Task: estimate the GGA-PBEsol result for HfWTi3C5 (R3m) (+3% uniaxial deformation along [0001], cell otherwise fixed).
Answer: average nearest-neighbor distance 2.192 Å, smallest first-neighbour distance of carbon 2.177 Å and first-shell C bond distance (max.) 2.298 Å

Task: estimate the PET-MAD-S 1.6+D3(BJ) (machine-learned potential) result for Ga2AlN3 (P3m1) (+1.2% [11-20] uniaxial strain).
Answer: strain-induced change in total energy 1.471 meV atom⁻¹ and applied uniaxial stress (σ > 0 for tension) 3.597 GPa

Task: estimate the PBEsol+D3(BJ) result for GeSi2O6 (C222) (-0.8% biaxial strain parallel to (010)).
Answer: effective mass of electrons 0.59 m_e

Q: What does LDA give for TaMoS2Se2 (P3m1) (remark: doubtful: it includes the strain energy of another functional's geometry)?
A: The E_f is -0.97 eV per atom.

Task: estimate the GGA-PBE result for Ti2N2O (Cc) (-2.4% biaxial strain in the (001) plane).
Answer: calculated bandgap energy 1.53 eV

Task: estimate the PET-MAD-S 1.6 (machine-learned potential) result for sodium yttrium fluoride (R-3m).
Answer: elastic stiffness constant C44 30.59 GPa, Voigt-Reuss-Hill Poisson ratio ν_VRH 0.238, aggregate compressional wave velocity V_P 5.313 km/s, transverse acoustic velocity v_T in polycrystalline form 3.116 km/s and θ_D^el 428.6 K

Task: estimate the GGA-PBEsol result for TiNbO4 (I-4m2).
Answer: near-Fermi-level density of states (DOS, window half-width ≈ 0.2 eV) 0.602 states/eV per atom, spin polarisation near the Fermi level 69.58 % and max. atomic spin moment m_s 0.462 μB

Q: What does GGA-PBE give for lithium thioantimonate (P-43m)?
A: The cell parameter a is 6.171 Å, the theoretical density is 1.914 g cm⁻³ and the average nearest-neighbor distance is 2.436 Å.

Task: estimate the GGA-PBE result for Co2NiSn2S2 (C2/m).
Answer: near-Fermi-level density of states (DOS, window half-width ≈ 0.2 eV) 0.862 states/eV per atom

Q: What does GGA-PBE give for TaVSe5 (I4mm) (pressure: 2 GPa) (remark: doubtful)?
A: The max. atomic spin moment m_s is 0.225 μB.

Q: What does GGA-PBEsol give for Au2CdSnSe4 (I-42m)?
A: The average volume per atom is 27.1 Å3/atom.

Q: What does PET-OMat-S+D3(BJ) (machine-learned potential) give for Sn2Ti2S7Se (P3m1) (remark: without LO-TO splitting)?
A: The top zone-centre optical mode is 371 cm⁻¹.